Ba₂TiRuO₆ (space group #123) | PBEsol+DMFT | largest lasting moment of a d shell in the paramagnet: 0.940 μB | largest instantaneous moment of a d shell: 1.757 μB
SrCo2PAs (space group I4mm) | PBEsol+DMFT | largest lasting moment of a d shell in the paramagnet: 0.261 μB | largest instantaneous moment of a d shell: 1.409 μB | mass enhancement of the quasiparticles: 1.416
CoV, (110)-oriented film, about 10 Å thick, with Ru for the outermost Co | PBEsol+DMFT | largest lasting moment of a d shell in the paramagnet: 0.759 μB | largest instantaneous moment of a d shell: 1.970 μB | mass enhancement of the quasiparticles: 1.925
Fe₄CoAl₅ (space group #123), neutral vacant aluminum site (site 2 of 3), 40-atom cell | PBEsol+DMFT | largest lasting moment of a d shell in the paramagnet: 1.155 μB | largest instantaneous moment of a d shell: 1.991 μB
Ni₄Au₂Ag₃ (space group #12) | PBEsol+DMFT | largest lasting moment of a d shell in the paramagnet: 0.466 μB | largest instantaneous moment of a d shell: 1.010 μB | mass enhancement of the quasiparticles: 2.942
Fe3PtNi2 (space group Pmma), (100) surface, 3.6 Å film | PBEsol+DMFT | largest lasting moment of a d shell in the paramagnet: 2.795 μB | largest instantaneous moment of a d shell: 2.931 μB
ScNbO₄ (scandium niobate) (space group #12), iron substitutional on scandium, 1 in 6 | PBEsol+DMFT | largest lasting moment of a d shell in the paramagnet: 4.707 μB | largest instantaneous moment of a d shell: 4.735 μB
MnFe2Ni3 (space group P4/mmm) | PBEsol+DMFT | largest lasting moment of a d shell in the paramagnet: 2.305 μB | largest instantaneous moment of a d shell: 2.861 μB
L21 TiMn₂Ge | PBEsol+DMFT | largest lasting moment of a d shell in the paramagnet: 0.861 μB | largest instantaneous moment of a d shell: 2.087 μB | mass enhancement of the quasiparticles: 1.976
Mg₃MnN₃ (space group #63) | PBEsol+DMFT | largest lasting moment of a d shell in the paramagnet: 2.219 μB | largest instantaneous moment of a d shell: 2.623 μB
Ba₂CuO₃ (space group #71), lanthanum substitutional on barium, 1 in 10 | PBEsol+DMFT | largest lasting moment of a d shell in the paramagnet: 0.357 μB | largest instantaneous moment of a d shell: 0.890 μB
La₄Ti₂Zn₂Bi₃AsO₄ (space group #42) | PBEsol+DMFT | largest lasting moment of a d shell in the paramagnet: 0.578 μB | largest instantaneous moment of a d shell: 1.765 μB | mass enhancement of the quasiparticles: 1.369